Computed values

Within PBE, PtNiSi2(100) surface (Pmn21) (3.5 Å thin film) is found to have a work function of 4.5 eV.